Calculated properties

With HSE06 hybrid DFT, we obtain for AcNiTcO$_6$ (space group P312, No. 149) a calculated band gap of 1.27 eV.